DFT results

Ta2NbV3N6 (space group P-6) was studied in r²SCAN, where its unit cell dimension a equals 5.058 Å and its unit-cell edge length c equals 5.659 Å.

A Sn-on-Al substitution in Nb₂WAlC₂ (space group #186) (1 in every 8 substituted) was studied in r²SCAN, where its unit cell dimension a equals 3.089 Å, its unit-cell edge length c equals 19.05 Å, its average distance from the impurity site to the 12 nearest atoms equals 2.987 Å and its change in average atomic volume equals 0.739 %.

Within r²SCAN, a Zr-on-Nb substitution in TiNb₂Sn (space group #131) (1 in every 16 substituted) is found to have a unit cell dimension a of 5.256 Å, a unit-cell edge length c of 5.375 Å, an average distance from the impurity site to the 14 nearest atoms of 3.122 Å and a change in average atomic volume of 0.848 %.

Within r²SCAN, a Ga-on-Si substitution in monoclinic Cu₂SiS₃ (space group #9) (1 in every 6 substituted) is found to have a unit cell dimension a of 6.339 Å, a b-axis length of 11.12 Å, a unit-cell edge length c of 6.312 Å, an average distance from the impurity site to the 4 nearest atoms of 2.290 Å and a change in average atomic volume of 0.898 %.

Cl substituting for Se (site 1 of 6) in MgCd2Se3 (space group P1) (1 in 12) was studied in r²SCAN, where its unit cell dimension a equals 4.314 Å, its b-axis length equals 7.497 Å, its unit-cell edge length c equals 11.48 Å, its average distance from the impurity site to the 4 nearest atoms equals 2.828 Å and its change in average atomic volume equals 2.191 %.

Within HSE06, Cu₂InAlS₂Se₂ (space group #5) is found to have a unit cell dimension a of 7.879 Å, a b-axis length of 11.11 Å, a unit-cell edge length c of 5.591 Å, a crystal density of 4.705 g cm⁻³, a mean nearest-neighbour distance of 2.350 Å and a conventional-cell β of 134.9 degrees.

An Au-on-In substitution in epsilon-indium sulfide (1 in every 12 substituted) was studied in r²SCAN, where its unit cell dimension a equals 6.539 Å, its unit-cell edge length c equals 17.77 Å, its average distance from the impurity site to the 6 nearest atoms equals 2.601 Å and its change in average atomic volume equals -0.131 %.

A Na-on-Sr substitution in Ba₂SrTaO₆ (space group #14) (1 in every 4 substituted) was studied in r²SCAN, where its unit cell dimension a equals 6.148 Å, its b-axis length equals 6.086 Å, its unit-cell edge length c equals 10.56 Å, its average distance from the impurity site to the 6 nearest atoms equals 2.368 Å and its change in average atomic volume equals -1.597 %.

Within r²SCAN, Nb₅S₂ (space group #139) is found to have a unit cell dimension a of 3.320 Å, a unit-cell edge length c of 22.27 Å, a crystal density of 7.152 g cm⁻³, a mean nearest-neighbour distance of 2.623 Å and a minimum nearest-neighbour distance of 2.529 Å.

Within r²SCAN, Se substituting for Si (site 1 of 2) in B3Si (space group Imma) (1 in 16) is found to have a unit cell dimension a of 8.495 Å, a b-axis length of 12.56 Å, a unit-cell edge length c of 6.167 Å, an average distance from the impurity site to the 2 nearest atoms of 2.072 Å and a change in average atomic volume of 0.941 %.

A C-on-N substitution (next to 1 Ge, 1 Hf and 2 Si) in HfGe₃Si₂N₈ (space group #12) (1 in every 16 substituted) was studied in r²SCAN, where its unit cell dimension a equals 10.07 Å, its b-axis length equals 5.841 Å, its unit-cell edge length c equals 5.870 Å, its average distance from the impurity site to the 4 nearest atoms equals 2.006 Å and its change in average atomic volume equals 0.663 %.

ZrSn₃Se₈ (space group #10) was studied in HSE06+D3, where its unit cell dimension a equals 6.383 Å, its b-axis length equals 7.627 Å, its unit-cell edge length c equals 6.606 Å, its crystal density equals 5.572 g cm⁻³, its mean nearest-neighbour distance equals 2.693 Å and its conventional-cell β equals 90.30 degrees.